First-principles data

compound  symmetry  functional  result
Ca2NiPt3As4 (calcium nickel platinum arsenide)  P-4m2  r²SCAN  average Bader charge of Ca 1.46 e; average Bader charge of Ni 0.05 e; average Bader charge of Pt -0.82 e; average Bader charge of As -0.13 e
Hf3RuCu2  P4/mmm  r²SCAN  average Bader charge of Hf 1.40 e; average Bader charge of Ru -1.70 e; average Bader charge of Cu -1.26 e
Sn13O10F6  C2/c  r²SCAN  average Bader charge of Sn 1.40 e; average Bader charge of O -1.33 e; average Bader charge of F -0.82 e
WP (tungsten monophosphide)  P-6m2  r²SCAN  average Bader charge of W 0.91 e; average Bader charge of P -0.91 e
PdAu2F6 (palladium gold fluoride)  P-1  r²SCAN+rVV10  average Bader charge of Pd 1.24 e; average Bader charge of Au 1.12 e; average Bader charge of F -0.58 e
CuAsSe  Pbcn  r²SCAN  average Bader charge of Cu 0.38 e; average Bader charge of As 0.14 e; average Bader charge of Se -0.52 e
La3AlTe6  Cmc21  r²SCAN+rVV10  average Bader charge of La 1.74 e; average Bader charge of Al 1.99 e; average Bader charge of Te -1.20 e
intermetallic TiTa6Sn  Amm2  r²SCAN  average Bader charge of Ti 1.01 e; average Bader charge of Ta -0.01 e; average Bader charge of Sn -0.92 e
Na2ScPaS4 (sodium scandium protactinium sulfide)  P2/m  r²SCAN  average Bader charge of Na 0.86 e; average Bader charge of Sc 1.79 e; average Bader charge of Pa 2.04 e; average Bader charge of S -1.39 e
Li2Cu2ZrSe4 (lithium copper zirconium selenide)  C2/m  r²SCAN  average Bader charge of Li 0.90 e; average Bader charge of Cu 0.36 e; average Bader charge of Zr 2.00 e; average Bader charge of Se -1.13 e
Tl2TeSe2  C2/c  r²SCAN+rVV10  average Bader charge of Tl 0.49 e; average Bader charge of Te -0.18 e; average Bader charge of Se -0.40 e
intermetallic ZrAg2  P6/mmm  r²SCAN  average Bader charge of Zr 1.22 e; average Bader charge of Ag -0.61 e
intermetallic BaCaLa2Ir  P4/mmm  r²SCAN  average Bader charge of Ba 0.58 e; average Bader charge of Ca 1.20 e; average Bader charge of La 0.44 e; average Bader charge of Ir -2.67 e
BaZn2AlSi  Imm2  r²SCAN  average Bader charge of Ba 1.18 e; average Bader charge of Zn -0.34 e; average Bader charge of Al 0.96 e; average Bader charge of Si -1.47 e
Sc6Se5  C2/m  r²SCAN  average Bader charge of Sc 1.39 e; average Bader charge of Se -1.67 e
C2H14N2Nd2O16S4  P2_1/c  r²SCAN+rVV10  average Bader charge of N -1.15 e; average Bader charge of H 0.43 e; average Bader charge of Nd 2.36 e; average Bader charge of C 0.31 e; average Bader charge of S 3.36 e; average Bader charge of O -1.40 e
CaS (calcium sulphide)  P6_3/mmc  r²SCAN  average Bader charge of Ca 1.51 e; average Bader charge of S -1.51 e
intermetallic Ni2Zn5  P4/mbm  r²SCAN  average Bader charge of Ni -0.32 e; average Bader charge of Zn 0.13 e
Cs2Zr(AsO4)2  P-3  r²SCAN  average Bader charge of Cs 0.89 e; average Bader charge of Zr 2.79 e; average Bader charge of As 2.85 e; average Bader charge of O -1.28 e
intermetallic Ta2Nb5Co6  R-3m  r²SCAN  average Bader charge of Ta 0.68 e; average Bader charge of Nb 0.64 e; average Bader charge of Co -0.76 e
intermetallic Fe4Rh5Au  P4/mmm  r²SCAN  average Bader charge of Fe 0.70 e; average Bader charge of Rh -0.51 e; average Bader charge of Au -0.26 e
CoCm2(SO4)2(TeO3)2  P-1  r²SCAN+U  average Bader charge of Co 1.45 e; mean net atomic charge of curium from Bader analysis 2.27 e; average Bader charge of Te 2.40 e; average Bader charge of S 4.09 e; average Bader charge of O -1.35 e
NaZn4P3 (sodium zinc phosphide)  R-3m  r²SCAN  average Bader charge of Na 0.85 e; average Bader charge of Zn 0.65 e; average Bader charge of P -1.15 e
LiLuP4O12  C2/c  r²SCAN  average Bader charge of Li 0.91 e; average Bader charge of Lu 2.38 e; average Bader charge of P 3.89 e; average Bader charge of O -1.57 e